According to ωB97M-V//ωB97X-D3(BJ), the gas-phase dissociative ionization e⁻ + RhCp(CO)(OH2) → Rh(CO)(OH2)⁺ + Cp + 2 e⁻ (remark: not checked against measurements; a ground state's spin is unsure) has a thermochemical threshold at 0 K of 9.71 eV. According to ωB97M-V//ωB97X-D3(BJ), the gas-phase ion-pair formation e⁻ + MeNHNH2 → NH2NHCH2⁺ + H⁻ + e⁻ (parent molecule: methylhydrazine) (remark: not checked against measurements) has a thermochemical threshold at 0 K of 9.09 eV. According to B2GP-PLYP-D3(BJ)//ωB97X-D3(BJ), the gas-phase dissociative electron attachment e⁻ + MoSCl2 → MoCl2⁻ + S (remark: not checked against measurements; spin-contaminated) has a thermochemical threshold at 0 K of 2.40 eV. According to ωB97M-V//ωB97X-D3(BJ), the gas-phase dissociative ionization e⁻ + Nb(NtBu)H2 → Nb(NtBu)H⁺ + H + 2 e⁻ (remark: not checked against measurements) has a thermochemical threshold at 0 K of 9.52 eV. According to ωB97M-V//ωB97X-D3(BJ), the gas-phase dipolar dissociation e⁻ + HfF₄(OH₂) → HfF₄⁻ + H₂O⁺ + e⁻ (remark: not checked against measurements) has a thermochemical threshold at 0 K of 12.85 eV. At the CCSD(T)//ωB97X-D3(BJ) level, the gas-phase dissociative electron attachment e⁻ + CF3C≡CF → CF3CC⁻ + F (parent molecule: tetrafluoropropyne) (remark: not checked against measurements) shows a thermochemical threshold at 0 K of 1.59 eV. At the PBE0-D3(BJ)//ωB97X-D3(BJ) level, the gas-phase reaction e + InCl₃(NH₃) → InCl₂(NH₃) + Cl⁺ + 2e (remark: not checked against measurements) shows a thermochemical threshold at 0 K of 16.91 eV. At the B2GP-PLYP-D3(BJ)//ωB97X-D3(BJ) level, the gas-phase ion-pair formation e⁻ + Se(NEtMe)(OH) → Se(OH)⁻ + NEtMe⁺ (rearranged) + e⁻ (remark: not checked against measurements) shows a thermochemical threshold at 0 K of 5.71 eV. At the CCSD(T)//ωB97X-D3(BJ) level, the gas-phase dissociative ionization e⁻ + AsH2(NCO) → AsH(NCO) + H⁺ + 2 e⁻ (remark: not checked against measurements) shows a thermochemical threshold at 0 K of 16.54 eV. At the PBE0-D3(BJ)//ωB97X-D3(BJ) level, the gas-phase dipolar dissociation e⁻ + AsH₂(SiH₃) → AsH₂⁻ + SiH₃⁺ + e⁻ (remark: not checked against measurements) shows a thermochemical threshold at 0 K of 9.78 eV. According to B2GP-PLYP-D3(BJ)//ωB97X-D3(BJ), the gas-phase dissociative ionization e⁻ + CrOCl3 → CrOCl2⁺ + Cl + 2 e⁻ (remark: not checked against measurements; spin-contaminated) has a thermochemical threshold at 0 K of 12.66 eV. According to PBE0-D3(BJ)//ωB97X-D3(BJ), the gas-phase dissociative ionization e⁻ + SiH3(dmae) → SiH2(dmae)⁺ + H + 2 e⁻ (dmae: 2-dimethylaminoethoxo) (remark: not checked against measurements) has a thermochemical threshold at 0 K of 8.13 eV. At the CCSD(T)//ωB97X-D3(BJ) level, the gas-phase ion-pair formation e⁻ + Zr(NH2)(NMe2) → Zr(NMe2)⁺ (rearranged) + NH2⁻ + e⁻ (remark: not checked against measurements; a ground state's spin is unsure) shows a thermochemical threshold at 0 K of 9.36 eV. At the PBE0-D3(BJ)//ωB97X-D3(BJ) level, dissociative attachment (e + TaO → Ta⁻ + O, gas phase) (remark: not checked against measurements; includes a large, rough spin-orbit shift; an atom's spin-orbit lowering may be too small) shows a thermochemical threshold at 0 K of 7.62 eV. At the r2SCAN-D4//ωB97X-D3(BJ) level, the gas-phase dissociative electron attachment e⁻ + 1,3,5-C6H3F3 → C6H3F2 (SMILES Fc1c[c]cc(F)c1) + F⁻ (parent molecule: 1,3,5-trifluorobenzene) (remark: not checked against measurements) shows a thermochemical threshold at 0 K of 1.99 eV. According to B2GP-PLYP-D3(BJ)//ωB97X-D3(BJ), the gas-phase dissociative electron attachment e⁻ + NiCp(allyl) → Ni(allyl) + Cp⁻ (remark: not checked against measurements) has a thermochemical threshold at 0 K of 2.49 eV. According to CCSD(T)//ωB97X-D3(BJ), the gas-phase DEA reaction AlH₂(NH₂) + e⁻ → AlH(NH₂)⁻ + H (remark: not checked against measurements) has a thermochemical threshold at 0 K of 2.66 eV. According to ωB97M-V//ωB97X-D3(BJ), the gas-phase dissociative electron attachment e⁻ + c-C4F8O → C4F7O⁻ (SMILES F[C]1OC(F)(F)C(F)(F)C1(F)F) + F (parent molecule: octafluorotetrahydrofuran) (remark: not checked against measurements) has a thermochemical threshold at 0 K of 2.88 eV. At the r2SCAN-D4//ωB97X-D3(BJ) level, the gas-phase dissociative electron attachment e⁻ + MoCp2(OMe) → MoCp(OMe)⁻ + Cp (remark: not checked against measurements) shows a thermochemical threshold at 0 K of 2.74 eV. According to ωB97M-V//ωB97X-D3(BJ), the gas-phase dissociative ionization e⁻ + SiH(OEt)2 → Si(OEt)2⁺ + H + 2 e⁻ (remark: not checked against measurements) has a thermochemical threshold at 0 K of 9.93 eV. According to PBE0-D3(BJ)//ωB97X-D3(BJ), the gas-phase ion-pair formation e⁻ + EtCHO → C2H5⁺ + HCO⁻ + e⁻ (parent molecule: propanal) (remark: not checked against measurements) has a thermochemical threshold at 0 K of 11.42 eV. At the B2GP-PLYP-D3(BJ)//ωB97X-D3(BJ) level, the gas-phase dissociative ionization e⁻ + FeCp(SiH3)(CO)2 → FeCp(SiH3)(CO)⁺ (rearranged) + CO + 2 e⁻ (remark: not checked against measurements; the double hybrid and the other functionals disagree; a ground state's spin is unsure; spin-contaminated) shows a thermochemical threshold at 0 K of 9.97 eV. According to CCSD(T)//ωB97X-D3(BJ), the gas-phase dissociative electron attachment e⁻ + GeMeBr3 → GeBr3⁻ + CH3 (remark: not checked against measurements) has a thermochemical threshold at 0 K of -0.61 eV. According to ωB97M-V//ωB97X-D3(BJ), the gas-phase ion-pair formation e⁻ + SnCl4(SMe2) → SnCl4⁻ + Me2S⁺ + e⁻ (remark: not checked against measurements) has a thermochemical threshold at 0 K of 6.62 eV. At the ωB97M-V//ωB97X-D3(BJ) level, the Cl⁻ + MoCl₄(NCO)⁺ ion-pair channel of gas-phase MoCl₅(NCO) under electron impact (remark: not checked against measurements) shows a thermochemical threshold at 0 K of 6.62 eV. According to PBE0-D3(BJ)//ωB97X-D3(BJ), the gas-phase dissociative ionization e⁻ + GeHFCl → GeHCl + F⁺ + 2 e⁻ (remark: not checked against measurements) has a thermochemical threshold at 0 K of 21.23 eV. At the ωB97M-V//ωB97X-D3(BJ) level, the gas-phase dissociative ionization e⁻ + In(SiMe3)Cl2 → InCl2 + SiMe3⁺ + 2 e⁻ (remark: not checked against measurements) shows a thermochemical threshold at 0 K of 8.97 eV. At the r2SCAN-D4//ωB97X-D3(BJ) level, the gas-phase dissociative ionization e⁻ + Mo(CO)4(CNMe) → Mo(CO)3(CNMe) + CO⁺ + 2 e⁻ (CNMe: methyl isocyanide) (remark: not checked against measurements) shows a thermochemical threshold at 0 K of 15.56 eV. At the r2SCAN-D4//ωB97X-D3(BJ) level, the gas-phase dissociative electron attachment e⁻ + WF5(NHtBu) → WF4(NHtBu) + F⁻ (remark: not checked against measurements) shows a thermochemical threshold at 0 K of 1.43 eV. At the PBE0-D3(BJ)//ωB97X-D3(BJ) level, the gas-phase dissociative ionization e⁻ + Al(tBu)Cl2 → AlCl2⁺ + tBu + 2 e⁻ (remark: not checked against measurements) shows a thermochemical threshold at 0 K of 10.74 eV. According to PBE0-D3(BJ)//ωB97X-D3(BJ), the gas-phase dissociative ionization e⁻ + Hf(OMe)4(OH2) → Hf(OMe)3(OH2)⁺ + OCH3 + 2 e⁻ (remark: not checked against measurements) has a thermochemical threshold at 0 K of 9.36 eV. According to r2SCAN-D4//ωB97X-D3(BJ), the gas-phase dissociative electron attachment e⁻ + Hf(CH2Ph)Cl3 → HfCl3 + CH2Ph⁻ (remark: not checked against measurements) has a thermochemical threshold at 0 K of 2.01 eV.